Computed values

r²SCAN predicts that a neutral Sc vacancy (site 3 of 3) in Sc5Se8 (space group C2/m) (26-atom cell) (remark: doubtful: the cell, or its vacuum, may be too small for this result) has an average outward breathing displacement of the defect's nearest neighbours of 0.121 Å and a greatest distance moved by any host atom of 0.823 Å.

r²SCAN gives Va_N[0] (site 4 of 4) in Hf₅VC₂N₄ (space group No. 156) (48-atom cell) an average outward breathing displacement of the defect's nearest neighbours of 0.074 Å and a greatest distance moved by any host atom of 0.150 Å.

r²SCAN gives Rb_Cs[0] in CsRbTe (space group No. 129) (24-atom cell) an average outward breathing displacement of the defect's nearest neighbours of -0.052 Å and a greatest distance moved by any host atom of 0.052 Å.

r²SCAN predicts that a neutral Y vacancy (14-fold site) in Y5Ag2In (space group I4/mcm) (32-atom cell) has an average outward breathing displacement of the defect's nearest neighbours of -0.028 Å and a greatest distance moved by any host atom of 0.143 Å.

GGA-PBEsol predicts that a neutral Fe vacancy (next to 7 Co and 1 Fe) in Fe3Co4 (space group R-3m) (28-atom cell) has an average outward breathing displacement of the defect's nearest neighbours of -0.053 Å and a greatest distance moved by any host atom of 0.134 Å.

r²SCAN gives Cu_Se[0] in Sr₂Cu₂SSeF₂ (space group No. 99) (32-atom cell) an average outward breathing displacement of the defect's nearest neighbours of -0.079 Å and a greatest distance moved by any host atom of 0.098 Å.

r²SCAN gives v_Mg[0] (site 1 of 3) in Mg₃ZrIr₄ (space group No. 123) (32-atom cell) an average outward breathing displacement of the defect's nearest neighbours of -0.070 Å and a greatest distance moved by any host atom of 0.070 Å.

r²SCAN gives v_Sc[0] (site 2 of 2) in Sc₄TiN₅ (space group No. 139) (50-atom cell) an average outward breathing displacement of the defect's nearest neighbours of 0.102 Å and a greatest distance moved by any host atom of 0.146 Å.

r²SCAN predicts that v_Pt[0] in MnFe₂Pt₂Ni₅ (space group No. 12) (30-atom cell) has an average outward breathing displacement of the defect's nearest neighbours of -0.058 Å and a greatest distance moved by any host atom of 0.124 Å.

r²SCAN gives Pd_Sb[0] in MgPt₄PdSb (space group No. 123) (28-atom cell) an average outward breathing displacement of the defect's nearest neighbours of -0.005 Å and a greatest distance moved by any host atom of 0.019 Å.

GGA-PBEsol gives v_K[0] in KYO₂ (space group No. 194) (32-atom cell) an average outward breathing displacement of the defect's nearest neighbours of 0.096 Å and a greatest distance moved by any host atom of 0.097 Å.

r²SCAN predicts that Zn_Te[0] (site 4 of 8) in ordered Hg₀.₆₂₅Zn₀.₃₇₅Te (space group No. 1) (32-atom cell) has an average outward breathing displacement of the defect's nearest neighbours of -0.002 Å and a greatest distance moved by any host atom of 0.593 Å.

r²SCAN predicts that v_Mg[0] (9-fold site) in BaMg₅Ga₂ (space group No. 71) (32-atom cell) has an average outward breathing displacement of the defect's nearest neighbours of 0.000 Å and a greatest distance moved by any host atom of 0.205 Å.

r²SCAN gives v_Pt[0] in Fe₂Co₂PtNi₃ (space group No. 25) (32-atom cell) an average outward breathing displacement of the defect's nearest neighbours of -0.060 Å and a greatest distance moved by any host atom of 0.121 Å.

HSE predicts that v_Sb[0] in Cs₂SnSb₂ (space group No. 15) (30-atom cell) has an average outward breathing displacement of the defect's nearest neighbours of -0.137 Å and a greatest distance moved by any host atom of 0.357 Å.

r²SCAN gives v_Y[0] in CaY₆Se₈ (space group No. 225) (60-atom cell) an average outward breathing displacement of the defect's nearest neighbours of 0.009 Å and a greatest distance moved by any host atom of 0.083 Å.

r²SCAN gives Sn_Ca[0] in Ca₃CoIn₃Sn₂ (space group No. 189) (27-atom cell) an average outward breathing displacement of the defect's nearest neighbours of -0.085 Å and a greatest distance moved by any host atom of 0.459 Å.

r²SCAN gives v_Ba[0] in BaNi₂Cu₃ (space group No. 63) (24-atom cell) an average outward breathing displacement of the defect's nearest neighbours of -0.048 Å and a greatest distance moved by any host atom of 0.309 Å.

r²SCAN gives a neutral Au vacancy (next to 8 Au and 6 Mg) in Mg2Au4Sn (space group C2/m) (42-atom cell) an average outward breathing displacement of the defect's nearest neighbours of -0.107 Å and a greatest distance moved by any host atom of 0.699 Å.

r²SCAN predicts that Co_Zr[0] in Zr₄Co₇Ge₆ (space group No. 229) (34-atom cell) has an average outward breathing displacement of the defect's nearest neighbours of -0.083 Å and a greatest distance moved by any host atom of 0.140 Å.

r²SCAN gives v_Sr[0] (site 1 of 2) in Sr₃TiFe₂O₉ (space group No. 164) (45-atom cell) an average outward breathing displacement of the defect's nearest neighbours of 0.071 Å and a greatest distance moved by any host atom of 0.125 Å.

r²SCAN gives Al_Ga[0] (site 1 of 3) in Y₂Pd₃Ga₄Al (space group No. 115) (30-atom cell) an average outward breathing displacement of the defect's nearest neighbours of -0.011 Å and a greatest distance moved by any host atom of 0.017 Å.

r²SCAN gives Cr_Si[0] in chromium monosilicide (space group No. 129) (32-atom cell) an average outward breathing displacement of the defect's nearest neighbours of 0.025 Å and a greatest distance moved by any host atom of 0.081 Å.

r²SCAN gives Ni_Co[0] in FeCo₃Ni₃ (space group No. 176) (28-atom cell) an average outward breathing displacement of the defect's nearest neighbours of -0.002 Å and a greatest distance moved by any host atom of 0.024 Å.